DFT results

Experiment gives unstrained CSi (α, P63mc) a hole mass of 1 m_e (weighted average). At the GFN1-xTB (tight binding) level, 15R-CSi (R3m) (sheared by +2.25% between the [11$\bar{2}$0] and [1$\bar{1}$00] axes) shows a hole mass (harmonic mean over directions) of 1.020 m_e, an energy relative to the unstrained cell of 2.448 meV/atom and a shear stress of 3.087 GPa.
According to PBEsol+D3, CBrN (R3m) has a hole mass (harmonic mean over directions) of 1.909 m_e.